When O-site P in alpha-NbO2 (Wyckoff position 16f, coordinated by 3 Nb at 2.04 Å on average, all Δμ = 0) is calculated with HSE06 (remark: not checked against measurements), the defect formation energy of the 0 charge state for E_F at the valence band edge is 6.29 eV.
We ran LDA on a bilayer of GaSe-type GaInS2 (S-Ga-In-S from the bottom) on SnSe2 sliding from AbC AbbA to AbC BccB stacking (bottom-up stacking notation, uppercase anions, strained into a commensurate 1×1 cell) (remark: not checked against measurements) and found that its peak interlayer shear stress (out of AbC AbbA stacking) is 413 MPa.
When the reaction N2H4* + Cl* → NH2NH* + HCl* on Ir(111) precovered with 7.8 Cl per nm² (1.03 nm² cell) is calculated with optB88-vdW//rev-vdW-DF2 (remark: the same calculation in rev-vdW-DF2 missed its lab check on clean surfaces' barriers; the barrier may be too high, as the path starts above the reactants' lowest state; the layer rearranges into a higher form than its reference, and a lower one may exist; the search may have missed a lower arrangement of the layer; it binds differently on the clean surface), the transition-state energy relative to that on the clean surface, both referenced to the gas phase is 0.31 eV.
When O-site N with added F close to the a-SiO2/a-InGaZnO4 interface (distance from interface 1 into the amorphous InGaZnO4: 1.3 Å) is calculated with r²SCAN (remark: one site in one model; a metastable level in HSE06; the glass itself may hold the carrier; includes a wider rearrangement of the stack; its depth differs with its charge; the same calculation in HSE06 missed its lab check), the defect level (0/-1) above E_V of a-InGaZnO4 is 0.61 eV.
We ran CCSD(T)//ωB97X-D3(BJ) on the gas-phase ligand exchange ScBr3 + SiCl4 → ScBr2Cl + SiBrCl3 (remark: not checked against measurements; its basis overbinds saddles with such heavy atoms, so the barrier is probably too low) and found that its enthalpy of activation at 298 K (singlet pathway, from separated reactants) is 42.1 kJ/mol.
We ran rev-vdW-DF2 on Mo(PhEt)2 adsorbed on Mo(321) precovered with 9.0 NH per nm² (1.67 nm² cell, PhEt: ethylbenzene) (remark: this method missed its lab check on clean surfaces; an adsorbate's ring lies on the surface, and has nearly left its metal; the search may have missed a lower arrangement of the layer; it binds differently on the clean surface) and found that its shift in adsorption energy vs. the clean surface (positive if weaker) is 5.06 eV.
We ran HSE06 on a regular Si atom (as a self-trapping site) near the interface of SiO2 on Si(001) (model 4) (2.9 Å from interface 1 in a-SiO2, coordinated by 4 O) (remark: one site in one model; shallow levels aren't counted) and found that its single stable charge state over the full range of E_F in the Si gap is 0.00 e.
When a defect pair of Al-site Hf and H at an interstitial site in alpha-Al2O3 in #167 (lowest-energy configuration for each charge state) is calculated with HSE06 (remark: not checked against measurements), the lowest eigenvalue of the elastic dipole tensor in charge state 0 (positive for lattice expansion) is 12.7 eV, the middle principal value of the elastic dipole tensor P_ij at q = 0 (positive = expands the crystal) is 24.6 eV and the elastic dipole tensor, max. principal value (q = 0, > 0 for expansion) is 24.6 eV.
We ran DD-r2SCAN on a defect pair of Hf-site Ca and Cu at an interstitial site in monoclinic HfO2 in #14 (lowest-energy configuration for each charge state) (remark: the supercell may bias an open shell's anisotropy; not checked against measurements) and found that its lowest eigenvalue of the elastic dipole tensor in charge state 0 (positive for lattice expansion) is 8.5 eV, its middle principal value of the elastic dipole tensor P_ij at q = 0 (positive = expands the crystal) is 14.9 eV and its elastic dipole tensor, max. principal value (q = 0, > 0 for expansion) is 22.0 eV.
We ran ωB97X-D3(BJ) on the reactant complex of the gas-phase protolysis Si(CH3)2(N(CH3)2)(OCH3) + CH3OH → Si(CH3)(N(CH3)2)(OCH3)2 + CH4 (singlet) and found that its S_rel (298 K, 1 bar, separated reactants as zero) is -155.0 J/(mol K) and its Hirshfeld fragment charge (first reactant) is 0.06 e.
We ran dielectric-dependent r2SCAN hybrid on r2SCAN geometries on substitutional Zn on the Ga site at a pure-edge threading dislocation (b = a) in GaN in #186 (Burgers vector 1/3⟨11-20⟩, line along [0001], glide plane (1-100), core structure: 5/7 ring, one defect per 10.4 Å of line) (remark: the same calculation in r2SCAN missed its lab check in Si) and found that its binding energy of the defect to the dislocation, positive for attraction, Fermi level 51% of the way from VBM to CBM, charge state +1 at the core vs -1 in the bulk is 1.22 eV.
We ran r2SCAN on HSE06 geometries on Rh at an interstitial site in β-N4Si3 (charge 0, spin 1/2, about C1 symmetry, nucleus: Si with 4 N at 1.73 to 1.75 Å, 2.72 Å from the atom with the most spin) and found that its ∫(ρ↑ − ρ↓) dV over the atom's Voronoi cell is -0.003 electrons.
When the reaction Bi (adatom) + P (top layer) → Bi (top layer) + P (adatom) (an adatom's exchange into the top layer) on clean InP(110) (1.47 nm² cell) is calculated with RPBE//r2SCAN+rVV10 (remark: not checked against measurements), the barrier height is 1.11 eV and the barrier for the back reaction out of an intermediate is 0.50 eV.
When Mg+Hf co-substituted Al0.75Sc0.25N in the zinc blende structure (cation site fractions: Mg 8.33%, Hf 8.33%) (zero pressure, one Al28Sc12Hf4Mg4N48 SQS) is calculated with r²SCAN (remark: the same calculation in HSE06 missed its lab check), the calculated electronic band gap (counting any defect levels) is 2.63 eV.
When the reaction Cu(P(CH3)3)(acac)* → Cu(acac)* + P(CH3)3* on Al-terminated θ-CuAl2(001) precovered with 1.6 acac per nm² (1.83 nm² cell, acac: acetylacetonate) is calculated with rev-vdW-DF2 (remark: the saddle has no imaginary mode on a rigid slab; the surface itself rearranges), the d_TS(Cu-P), breaking bond is 3.09 Å, the net adsorbate charge at the transition state from Bader analysis is -3.29 e and the zero-point energy correction to the forward activation energy is -0.01 eV.
When O-site C in beta-Ga2O3 (threefold-coordinated O site with two tetrahedral Ga neighbors, charge state -1, 1 unpaired electron, no free-carrier scattering, 1×10²⁰ defects/cm³) is calculated with r2SCAN + T-matrix and Boltzmann transport (remark: this method missed its lab check on dopants that give free carriers; leaves out scattering by the defect's spin or reorientation; the longest shear waves are probably too slow), the mean phonon-defect scattering rate at 1 THz (mass perturbation only) is 0.00024 ns⁻¹.